Simulation summary

MACE-MPA-0 (machine-learned potential) gives NbNi2 [Cmcm] a lowest zone-centre optic mode frequency (negative when imaginary) of 67.09 cm⁻¹.

PET-OMAD-S (machine-learned potential) gives Na2HgS2 [I4/mmm] a lowest zone-centre optic mode frequency (negative when imaginary) of 18.86 cm⁻¹.